DFT results

r2SCAN run on monoclinic calcium yttrium scandium selenide (Ca3Y2ScSe6) in C2/m finished: unscreened plasma energy of the conduction electrons = 3.92 eV, minimum Drude plasma frequency over polarization directions = 3.17 eV, lowest plasmon energy = 1.92 eV, width Δ(ħω) of the transparency band above the plasmon = 1.45 eV, percentage of solar radiation absorbed by an opaque slab = 57 %, daylight transmission at 10 nm thickness = 86 %
r2SCAN run on cubic ScMgCd2 intermetallic in Fm-3m finished: density of states at the Fermi level = 0.35 per eV per atom
r2SCAN+rVV10 run on RbLi2Au2Sb2 in R-3m finished: ε″ (interband, 3 eV) = 6.6, ε″ (interband, 5 eV) = 5.7
r2SCAN run on orthorhombic barium calcium gold silicide (BaCaAuSi3) in Fmmm finished: absorption cross section per particle volume (C_abs/V) for a small sphere immersed in water, 400 to 700 nm = 11 μm²/μm³, absorption cross section per particle volume (C_abs/V) for a small sphere immersed in water, 700 to 1350 nm = 5.8 μm²/μm³
r2SCAN shifted to the HSE06 gap run on RbLiSeO4 in P63 finished: direct absorption onset at α = 1 μm⁻¹ = 6.98 eV, calculated blueshift of the absorption onset from the bandgap = 0.86 eV, direct absorption onset at α = 10 μm⁻¹ = 7.29 eV, direct absorption coefficient at 589 nm = 0.00 per μm, ideal PCE at 0.5 μm absorber thickness (direct transitions only) = 0.0 %
r2SCAN+rVV10 run on orthorhombic Ra2ZnBi2 intermetallic in Ibam finished: effective mass of electrons = 0.61 mₑ
r2SCAN run on Ho2Ni2Sn in P4/mbm finished: Sn 5p electron count per atom (filled states) = 3.0, tin 5p band centre (filled states only, Fermi level at zero) = -2.85 eV
r2SCAN run on orthorhombic tantalum tungsten boride (TaWB3) in Cmcm finished: C11 = 532 GPa, C12 = 237 GPa, C13 = 211 GPa, C22 = 598 GPa, C23 = 181 GPa, C33 = 625 GPa
r2SCAN + spin-orbit coupling run on monoclinic lead(II) arsenite (PbAs2O4) in P21/c finished: spin splitting of the valence band = 0.00 meV, valence-band spin-splitting strength αv = 0.00 eV Å, conduction-band spin splitting = 0.00 meV, k-linear conduction-band spin-splitting coefficient = 0.00 eV Å
r2SCAN run on monoclinic ordered Ba0.5Sr1.5Au in C2/m finished: formation energy from the elements = -0.53 eV per atom
r2SCAN run on tetragonal SmCoAsO in P4/nmm finished: average Bader volume per Sm atom = 16.2 Å^3, average Bader volume per Co atom = 13.0 Å^3, average Bader volume per As atom = 22.2 Å^3, average Bader volume per O atom = 12.7 Å^3
r2SCAN+rVV10 run on triclinic C22H10N8PtS8 in P-1 finished: density-of-states mass of conduction electrons = 11 mₑ, Nc at 300 K = 8.7e+20 cm^-3, splitting between the lowest and second-lowest conduction bands = 0.17 eV, effective mass of a hole (m*h) = 4.4 mₑ, effective hole mass for density of states calculations = 6.5 mₑ, effective density of states in the valence band at 300 K = 4.2e+20 cm^-3